DFT results

formula & functional & work of separation (WoS) [J/m^2] & minimum atom–atom distance between film and substrate [Å] & interface dipole [eV] \\
\hline
film of ZnAl2Se4(100) (I-4) on Sb2S3(100) (Pnma) & r2SCAN+rVV10 & 0.36 & 2.25 & 0.85 \\